First-principles data

compound	symmetry	system	functional	result	experimental value
LiY2RuO6	C2/m	-	DFT-PBEsol	density 5.667 g/cm³; mean distance to the nearest neighbour 1.998 Å; lattice constant a 9.491 Å; lattice constant b 5.310 Å; lattice constant c 5.373 Å; β of the conventional cell 124.3 °	-
Mg2Cd3AuCu2	C222	-	DFT-r2SCAN	density 8.541 g/cm³; mean distance to the nearest neighbour 2.844 Å; lattice constant a 5.875 Å; lattice constant b 8.040 Å; lattice constant c 5.844 Å; mean distance from the Au site to its 12 nearest neighbours 2.889 Å	-
WC-type niobium mononitride	-	at 1.5 GPa	DFT-r2SCAN	density 8.211 g/cm³; mean distance to the nearest neighbour 2.227 Å; shortest distance from Nb to another atom 2.227 Å	NbN (fcc, Fm-3m) at ambient pressure: density = 8.4 g/cm³ (298 K)
CoNi7	I4/mmm	-	DFT-PBEsol	density 9.402 g/cm³; mean distance to the nearest neighbour 2.441 Å; lattice constant a 3.462 Å; lattice constant c 13.84 Å; mean distance from the Ni site to its 12 nearest neighbours 2.449 Å	-
Cu3TeO3F3	R3	-	DFT-r2SCAN	density 5.717 g/cm³; mean distance to the nearest neighbour 1.973 Å; lattice constant a 5.356 Å; lattice constant c 14.84 Å; mean distance from the Cu site to its first shell of neighbours 2.058 Å	-
BaY2Se3	P-3m1	P3m1 order with 17% unlike pairs	DFT-r2SCAN	density 5.591 g/cm³; mean distance to the nearest neighbour 2.981 Å; lattice constant a 4.237 Å; lattice constant c 21.09 Å	-
Lu2IrCo	P4/mmm	-	DFT-PBEsol	density 14.23 g/cm³; mean distance to the nearest neighbour 2.835 Å; lattice constant a 4.644 Å; lattice constant c 3.253 Å; mean distance from the Lu site to its 8 nearest neighbours 2.835 Å	-
Cs2TaCl6	P-3m1	-	DFT-r2SCAN	density 4.029 g/cm³; mean distance to the nearest neighbour 2.681 Å; lattice constant a 7.224 Å; lattice constant c 6.014 Å; mean distance from the Cl site to its first shell of neighbours 2.412 Å	-
KBiSSe	P2/m	-	DFT-HSE06	density 5.147 g/cm³; mean distance to the nearest neighbour 2.974 Å	-
lead(II) sulfide	Amm2	-	r2SCAN+rVV10	density 6.940 g/cm³; mean distance to the nearest neighbour 2.732 Å; lattice constant a 4.094 Å; lattice constant b 10.06 Å; lattice constant c 8.340 Å; mean distance from the Pb site to its first shell of neighbours 2.775 Å	PbS (cubic, Fm-3m): density = 7500 kg/m³ (299 K)
MnCo5Zn6	Cmmm	-	DFT-PBEsol	density 8.869 g/cm³; mean distance to the nearest neighbour 2.432 Å; lattice constant a 4.017 Å; lattice constant b 12.09 Å; lattice constant c 5.720 Å; mean distance from the Zn site to its 8 nearest neighbours 2.470 Å	-
Sc6Zn6In2Sn	C2/m	-	DFT-r2SCAN	density 5.811 g/cm³; mean distance to the nearest neighbour 2.700 Å; lattice constant a 7.868 Å; lattice constant b 13.61 Å; lattice constant c 5.409 Å; β of the conventional cell 94.37 °	-